Calculated properties

orthorhombic Cd4PbSe5 (Imm2); PBEsol; V/N: 30.0 Å^3/atom
rhombohedral AlInO3 (R3m), -3.6% biaxial strain in the (11-20) plane; r2SCAN0; calculated E_gap: 5.16 eV